polar orthorhombic (Pca21) ZrO2 with Zn on 3.12% of the cation sites and compensating vacancies on 1.56% of the O sites, (111) film at -2% biaxial strain, one quasi-random Zr31ZnO63 cell, uniform polarization reversal with the polar and spacer layers swapping roles; DFT (LDA) (remark: not checked against measurements); polarization reversal barrier 37.7 meV per formula unit; energy of the switched state relative to the initial state, with the dopant sites unchanged 29.3 meV per formula unit; half the switched polarization along c 55.1 μC/cm²
wurtzite AlN doped with Y (8.33% of all cation sites), with the dopants filling adjacent c-planes in sequence, stress-free, Al44Y4N48 cell, uniform polarization reversal through the layered hexagonal structure; HSE06 on r²SCAN+rVV10 geometries (remark: not checked against measurements); polarization reversal barrier 219.5 meV per formula unit
polar orthorhombic (Pca21) HfO2 with Be on 3.12% of the cation sites and compensating vacancies on 1.56% of the O sites, (111) film at +2% biaxial strain, one quasi-random Hf31BeO63 cell, uniform polarization reversal through the tetragonal structure; DFT (LDA) (remark: not checked against measurements; the tetragonal structure is distorted); polarization reversal barrier 48.8 meV per formula unit; energy of the switched state relative to the initial state, with the dopant sites unchanged 12.8 meV per formula unit; half the switched polarization along c 47.3 μC/cm²
polar Pca2₁ phase of HfO2 with 6.25 cat.% La and 6.25 cat.% Nb, (001) film at 0% biaxial strain, one quasi-random Hf28La2Nb2O64 cell, uniform polarization reversal through the tetragonal structure; DFT (r2SCAN) (remark: not checked against measurements); polarization reversal barrier 53.9 meV per formula unit; energy of the switched state relative to the initial state, with the dopant sites unchanged -5.8 meV per formula unit; half the switched polarization along c 49.4 μC/cm²
Pca2₁ Hf0.5Zr0.5O2 with 12.5% Ta on cation sites and 6.25% N on anion sites, stress-free, one quasi-random Hf14Zr14Ta4O60N4 cell, uniform polarization reversal through the tetragonal structure; DFT (r2SCAN) (remark: not checked against measurements; the tetragonal structure is distorted); polarization reversal barrier 62.3 meV per formula unit; energy of the switched state relative to the initial state, with the dopant sites unchanged -0.2 meV per formula unit; half the switched polarization along c 52.3 μC/cm²
(Mg, Mo)-codoped w-AlN with Mg on 6.25% and Mo on 2.08% of cation sites, stress-free, one quasi-random Al44Mg3MoN48 cell, uniform polarization reversal through the layered hexagonal structure; DFT (r2SCAN) (remark: not checked against measurements); polarization reversal barrier 187.9 meV per formula unit; energy of the switched state relative to the initial state, with the dopant sites unchanged -5.0 meV per formula unit; half the switched polarization along c 131.8 μC/cm²
gallium-doped wurtzite Zn0.67Mg0.33O (4.17% of the cation sites) with 2.08% compensating cation vacancies, stress-free, one quasi-random Zn29Mg16Ga2O48 cell, lowest unconstrained path found for polarization reversal in 48 formula units; DFT-PBEsol (remark: not checked against measurements); polarization reversal barrier 41.8 meV per formula unit